{"compound": "TiNi₂Si₂Bi", "space_group": "#6", "method": "r2SCAN", "remark": "the magnetic order is undecided", "maximum local moment m_max [μ_B]": 0.22, "saturation magnetic polarisation J_s [T]": 0.00, "unsigned degree of spin polarisation at E_F [%]": 1, "E(lowest non-FM order) − E(FM) [meV per magnetic atom]": 0.0}
{"compound": "Fe₃(OH)₉·H₂O", "space_group": "#4", "method": "r²SCAN+U+rVV10", "calculated density [g/cc]": 3.01}
{"compound": "Cu₃CdSbS₅", "space_group": "#62", "method": "r²SCAN+rVV10", "volume per atom [Å³/atom]": 19.9}
{"compound": "Mg₄Hf₂TaV₂N₉", "space_group": "#12", "method": "r2SCAN", "volume per atom [Å³/atom]": 10.3}
{"compound": "Mo₇B₂", "space_group": "#12", "method": "r2SCAN", "calculated density [g/cc]": 9.48, "energy relative to competing phases [meV/atom]": 105, "energy of cohesion [eV per atom]": 5.88, "Fermi-level density of states [per eV per atom]": 0.59}
{"compound": "Fe₃Ni₂", "space_group": "#12", "system": "(101) slab", "method": "PBEsol", "workfunction [eV]": 4.17}
{"compound": "MnFe₄", "space_group": "#69", "method": "r2SCAN", "bulk modulus [GPa]": 110}
{"compound": "Sr₃TaO₅", "space_group": "#71", "method": "r2SCAN", "E_form [eV per atom]": -2.99}
{"compound": "PtSnSe₃", "space_group": "#62", "system": "(101) slab", "method": "r²SCAN+rVV10", "E_surf [J/m2]": 0.34}
{"compound": "Ba3IrO5", "space_group": "Immm", "method": "r2SCAN", "E_form [eV per atom]": -2.27}
{"compound": "Pb3ZrO5", "space_group": "Pmma", "method": "r²SCAN+rVV10", "calculated density [g/cc]": 8.53, "energy relative to competing phases [meV/atom]": 56, "energy of cohesion [eV per atom]": 5.34}
{"compound": "B2 TiBe", "method": "r2SCAN", "net magnetic moment μ [μB/atom]": 0.00}